Calculations on Ga3PSb2 (Imm2) (-3.6% biaxial strain parallel to (010)) with MACE-MPA-0 (machine-learned potential) (remark: without LO-TO splitting) yield an ω_max(Γ) of 353 cm-1.